Calculations on monoclinic Sr₂MgB₂O₆ in C2/m (+1.5% biaxial (010) strain at constant perpendicular cell length) with PBE yield a conduction-band effective mass of 0.46 m₀. Calculations on monoclinic ordered Si₀.₇₅Ge₀.₂₅O₂ in C2 with r2SCAN yield a conduction-band effective mass of 0.58 m₀. Calculations on monoclinic Na₄SnO₃ in Cc (-0.8% (100) biaxial strain) with PBEsol yield a conduction-band effective mass of 1.39 m₀. With WC, we obtain for MgZn2Se3 in Imm2 a conduction-band effective mass of 0.13 m₀. Calculations on cubic ordered Rb₀.₅K₀.₅CaF₃ in Fm3̄m with r2SCAN+D4 yield a conduction-band effective mass of 0.54 m₀. With LDA, we obtain for tetragonal LiAsO₂ in P4mm (remark: doubtful) a conduction-band effective mass of 0.57 m₀. Calculations on ZrSn3S8 in R-3m with PBEsol yield a conduction-band effective mass of 0.47 m₀. Calculations on rhombohedral AsI₃ in R3̄ (at 4 gigapascals) with rev-vdW-DF2 yield a conduction-band effective mass of 0.31 m₀. With PBEsol+D3, we obtain for B2 CsBr (at 3 gigapascals) a conduction-band effective mass of 0.46 m₀. Calculations on Sc4Al3N7 in R-3m (+2% biaxial strain in the (0001) plane, other dimensions held) with r2SCAN yield a conduction-band effective mass of 0.39 m₀. With PBE, we obtain for monoclinic La₂YLuO₆ in Pm (uniaxial strain ε = -1.5% along [100]) a conduction-band effective mass of 1.38 m₀. With LDA, we obtain for tetragonal ordered Si₀.₅Ge₀.₅O₂ in P4̄2₁m a conduction-band effective mass of 0.33 m₀. With LDA, we obtain for Pb2ZrTiO6 in Pmm2 (+4.5% biaxial strain in the (001) plane) (remark: doubtful: the cells may differ in a second way, such as a distortion that only some of them made, so their differences needn't come from the stated change) a conduction-band effective mass of 0.48 m₀. With PBE, we obtain for tetragonal SrPbSnTiO₆ in I4̄ (+1.5% biaxial (100) strain at constant perpendicular cell length) (remark: doubtful) a conduction-band effective mass of 0.57 m₀. With r2SCAN, we obtain for matlockite-type SrFBr ([001]–[110] shear strain: +5.4%) a conduction-band effective mass of 0.52 m₀. Calculations on tetragonal Ag₄HfSe₂S₂ in P4̄2₁m with PBE yield a conduction-band effective mass of 0.27 m₀. Calculations on monoclinic Ga₂Al₂SnO₈ in C2/m (uniaxial strain ε = +2% along [001]) with revPBE yield a conduction-band effective mass of 0.31 m₀. Calculations on rhombohedral ordered ZnSn₀.₅Ge₀.₅O₃ in R3 (+1.6% (0001) biaxial strain) with vdW-DF-cx yield a conduction-band effective mass of 0.19 m₀. Calculations on calcite CaCO₃ with PBE yield a conduction-band effective mass of 1.82 m₀. With PBE, we obtain for trigonal Mg₂CdZn₃O₆ in P3m1 (+2% (0001) biaxial strain) a conduction-band effective mass of 0.21 m₀. With r2SCAN+D3(BJ), we obtain for trigonal Cd₅ZnS₂Se₄ in P3m1 a conduction-band effective mass of 0.12 m₀. With PBE+D3+SOC, we obtain for Zn4SSeTe2 in Pm (at 1.5 GPa) a conduction-band effective mass of 0.11 m₀. With PBEsol, we obtain for BaPbTi2O6 in Pmm2 (+1.5% shear strain between [001] and [010]) (remark: doubtful) a conduction-band effective mass of 0.69 m₀. With PBE+D4, we obtain for cubic RbLi₂Sb in Fm3̄m a conduction-band effective mass of 0.42 m₀.